First-principles data

formula; space group; case; method; remark; result; experiment
RuMoN2 (ruthenium molybdenum nitride); R-3m, no. 166; -; MACE-MPA-0 (machine-learned potential); -; ΔHf 0.3 eV atom⁻¹; -
Cs2RuF6; P-3m1; -; PBEsol; doubtful; lattice constant c 5.032 angstrom; a = 6.23, c = 5 Å (hexagonal, X-ray powder diffraction)
Ti2AlSi2 (titanium aluminum silicide); Immm, no. 71; -; MACE-MPA-0 (machine-learned potential); -; bulk modulus K 159 GPa; -
D019 MoCo3; -; -3% strain along the [1-100] axis, no transverse cell relaxation; PBEsol; -; "density of states N(E) averaged over approximately EF ± 0.2 eV 0.879 states/eV per atom; spin polarisation near the Fermi level 2.99 %; largest atomic spin magnetic moment 0.269 μ_B; E_strain 17.06 meV/atom; uniaxial normal stress (compression negative) -16.80 GPa"; -